Task: estimate the DFT-r2SCAN result for intermetallic MgPtGa2 (space group Cmcm, no. 63).
Answer: bulk modulus 106 GPa

Q: What does DFT-r2SCAN give for Ca2Pd3CuSi4 (space group P-4m2)?
A: The mean Bader basin volume (Ca) is 13.1 Å³, the mean Bader basin volume (Pd) is 21.7 Å³, the mean Bader basin volume (Cu) is 15.1 Å³ and the mean Bader basin volume (Si) is 16.3 Å³.

Q: What does r2SCAN+rVV10 give for La6NiAs2 (space group P-62m)?
A: The resistivity times mean free path along worst axis is 39.6 ×10⁻¹⁶ Ω m².

Task: estimate the DFT-r2SCAN result for calcium ytterbium tantalum oxide (Ca2YbTaO6) (space group Pc, no. 7).
Answer: site moments (Yb) 0.93 μB

Task: estimate the r2SCAN+U result for SrCrVO5 (space group C2/c).
Answer: largest spin moment within a sphere 2.26 μB, mean spin splitting in the top 1 eV of filled states 0.020 eV, mean spin splitting in the bottom 1 eV of empty states 0.058 eV and best other order less best altermagnet -0.1 meV per magnetic atom

Task: estimate the DFT-r2SCAN result for Cd2PdO4 (space group Pbam).
Answer: volume 12 Å³ per atom

Task: estimate the r2SCAN+rVV10 result for La6Sb2PSe3 (space group C2/m, no. 12) (remark: metallic, and in good metals electrons carry most of the heat).
Answer: bulk over shear modulus 1.79, longitudinal sound speed 4.38 km/s, transverse sound speed 2.48 km/s, mean sound speed 2.76 km/s, Debye temperature 264 K and minimum lattice thermal conductivity 0.54 W/(m K)

Task: estimate the DFT-r2SCAN result for Na3Pb2NpS6 (space group C2/m).
Answer: magnetic moment 0.0 μB per atom

Q: What does DFT-r2SCAN give for intermetallic Ca2Ga5Sn (space group Cmcm, no. 63)?
A: The unscreened plasma energy of free electrons is 3.31 eV, the least unscreened plasma energy over polarisations is 2.92 eV, the lowest plasmon is 13.27 eV, the sunlight absorbed by an opaque piece is 39 %, the daylight through a 10 nm film is 15 % and the width of hyperbolic range is 0.00 eV.

Task: estimate the DFT-r2SCAN result for intermetallic Zr3TiZn8 (space group R3m, no. 160) (remark: metallic, and in good metals electrons carry most of the heat).
Answer: bulk over shear modulus 1.58, longitudinal sound speed 5.39 km/s, transverse sound speed 3.16 km/s, mean sound speed 3.50 km/s, Debye temperature 413 K and minimum lattice thermal conductivity 1.0 W/(m K)

Q: What does r2SCAN+rVV10 give for C18H18OSi (space group P21, no. 4)?
A: The mean Bader charge (H) is 0.01 e, the mean Bader charge (Si) is 2.88 e, the mean Bader charge (C) is -0.10 e and the mean Bader charge (O) is -1.17 e.

Q: What does DFT-r2SCAN give for barium tin germanide (Ba2SnGe) (space group P21/m, no. 11)?
A: The formation energy is -0.8 eV per atom.